## Ir2Si-terminated MnP-type IrSi(101) / 7.3 F atoms per nm² / Ir2Si-terminated MnP-type IrSi(101) junction, written from bottom to top, close-packed rows parallel, upper lead a twin of the lower
r²SCAN results
remark: this method missed its lab check; an idealized interface; the parted faces rebuild; a lower structure may exist
work of separation (at the weakest cut): 2.07 J/m²

## Σ3 (110) twist grain boundary in CsCl-type NiAl
r²SCAN results
remark: not checked against measurements
work of separation: 3.00 J/m²

## (31-44) twin in hcp Hf
GGA-PBEsol results
remark: not checked against measurements; may depend on the cell's size
work of separation: 3.25 J/m²

## Σ75 (7-51)[11-2] symmetric tilt grain boundary in CsCl-type RuAl
r²SCAN results
remark: not checked against measurements; may depend on the cell's size
work of separation: 3.55 J/m²